Calculated properties

## Ti3GeO8 (P2)
HSE06 hybrid DFT results
theoretical bandgap: 3.77 eV

## Nd3Ni2TaO9 (P21/c)
r2SCAN+U results
compression modulus: 168 GPa

## YAuS2 (R-3m)
r2SCAN meta-GGA results
atomic volume: 26.7 Å³/atom

## Te4S (P3221), temperature: 300, bands: hse06, carriers: electrons, doping: 19
strained cells' levels (r2SCAN, without spin-orbit coupling) results
electron deformation potential: 2.0 eV

## Mg6Si4C4O7 (P-3m1)
HSE06 hybrid DFT results
theoretical E_g^dir: 3.65 eV

## HgBe4I10 (I-4)
DD-RSH-CAM with spin-orbit coupling results
theoretical E_g^dir − E_g (DD-RSH-CAM): 0.05 eV

## NaFe2Rh3O8 (P4332), temperature: 300, grain: 50
Boltzmann equation in r2SCAN+U results
mean relative phonon linewidth at 300 K (BTE, r2SCAN+U): 0.54 %
relative contribution of phonon coherences to the lattice thermal conductivity at 300 K (BTE, r2SCAN+U): 2.52 %

## Nb3WO5 (Amm2)
r2SCAN meta-GGA results
formation energy per atom: -2.13 eV/atom

## Cu2NiMnO4 (C2/c)
r2SCAN meta-GGA results
formation energy per atom: -1.30 eV/atom

## CuTi2O5 (C2/c)
r2SCAN+U results
r2SCAN+U BTE phonon MFP at 50% thermal conductivity accumulation at 300 K: 17.8 nm
Γ_4ph/Γ_total of heat-carrying phonons at 300 K (r2SCAN+U, BTE): 7.6 %
r2SCAN+U lattice thermal conductivity at 300 K for a grain size of 50 nm, normalized to the bulk value: 72 %

## Ca3As2O6 (R-3)
r2SCAN meta-GGA results
density: 3.96 g/cc
energy relative to competing phases: -13 meV atom⁻¹
E_coh per atom: 5.10 eV/atom

## KGaGeAs2 (R3m)
r2SCAN+rVV10 results
density: 4.40 g/cc
energy relative to competing phases: 17 meV atom⁻¹
E_coh per atom: 3.26 eV/atom

## MgZnSiO4 (R3)
r2SCAN meta-GGA results
compression modulus: 127 GPa

## Ba8Al16O31 (C2), element: O
HSE06, with a core hole results
spread of O 1s binding energies across sites (HSE06): 0.56 eV

## Be6Al6C3Se5S4 (P2)
r2SCAN meta-GGA results
G-modulus: 65 GPa
elastic modulus: 159 GPa

## Al3CP3ON6 (P-6)
r2SCAN meta-GGA results
atomic volume: 10.8 Å³/atom